* 4H-germanium(0001) slab in P63/mmc, #194, slab thickness 13.2 Å, H-passivated: r2SCAN calculated energy gap 0.53 eV